First-principles data

Calculations on the band of the umbrella of CH3 bonded to Si (3 modes per cell) at the reacting site after the step SiMe3(NMe2) → SiMe3* + NMe2* on O-covered Mo(110) (2×1, 0.5 ML, threefold hollows) (1.1 nm² cell) with r2SCAN+rVV10 (remark: such values missed their lab check in r2SCAN+rVV10; the product may have lower forms) yield an intensity-weighted average harmonic wavenumber of 1269 cm^-1 and a harmonic frequency ω of the deuterated analog (D for H) of 1000 cm^-1.